Calculated properties

## Ge(111), with one H on each top Ge atom, etch step (*Ge)SiH3 + HCl(g) → *GeH + SiH3Cl(g) (HCl breaking the last Si-Ge back bond), 1.25 nm² cell
r2SCAN+rVV10 results
remark: not checked against measurements
initial-state adsorption energy Ead (negative for binding): -0.16 eV
energy of reaction for infinitely separated reactants and products: -0.48 eV
energy change on forming the adsorbed products from the separated reactants: -0.67 eV
desorption energy of the gas-phase product: 0.19 eV

## ZrN(100), starting from the clean surface, with 2.4 N per nm² each exchanged for 3 Cl, 0.84 nm² surface cell
r2SCAN+rVV10 results
remark: from a provisional projection
ICOHP_avg,before of retained Zr–N back bonds for surface Zr that ends up bonded to 2 added Cl: -3.73 eV
ICOHP_avg,after of retained Zr–N back bonds for surface Zr coordinated by 2 added Cl: -3.52 eV